Simulation summary

RhI<sub>3</sub>* -> RhI<sub>2</sub>* + I* on RhSi(011) with the MnP structure, Si-terminated, in the b < a < c setting
functional: harmonic transition-state theory on RPBE//rev-vdW-DF2
decadic logarithm of the forward rate coefficient in s⁻¹ at 200 °C: 9.7
decadic logarithm of the forward rate coefficient in s⁻¹ at 300 °C: 10.2
decadic logarithm of the forward rate coefficient in s⁻¹ at 400 °C: 10.5
log10 of the backward rate constant in site⁻¹ s⁻¹ at 300 °C and unit coverages: 8.5
log10 of the reactive uptake coefficient per gas-surface collision at T = 300 °C: 0.0